formula	case	functional	mean Al–O distance (defect Al to 2 O neighbours) [Å]
bixbyite O3Y2	hafnium–aluminum complex (Hf_Y–Al_Y), C1-symmetric defect with net charge -1	HSE06 at r2SCAN's lattice	1.776